Simulation summary

monoclinic ordered Hg₀.₅Zn₀.₅Se (space group Cm), Cm configuration, 54% heteroatomic pairs
functional: GGA-PBEsol
E_f: -0.4 eV per atom

orthorhombic ordered PbSnS₀.₅Te₁.₅ (space group Pmmm)
functional: GGA-PBEsol
E_f: -0.3 eV per atom

orthorhombic ordered Mg₀.₅Cd₀.₅O (space group Pmmn)
functional: r²SCAN
E_f: -2.1 eV per atom

W6PtRh (space group P4/mmm)
functional: rSCAN
remark: doubtful: it includes the strain energy of another functional's geometry
E_f: 0.1 eV per atom

triclinic GaAlBAs₂P (space group P1), P1 configuration, 56% heteroatomic pairs
functional: HSE
E_f: -0.3 eV per atom

rhombohedral Ni₃AgCu₂In₂ (space group R3m)
functional: GGA-PBEsol
E_f: 0.0 eV per atom

tetragonal VTa₂Si₂ (space group P4/mbm)
functional: r²SCAN
E_f: -0.6 eV per atom

Sc2Cu (space group I4/mmm)
functional: r²SCAN
E_f: -0.2 eV per atom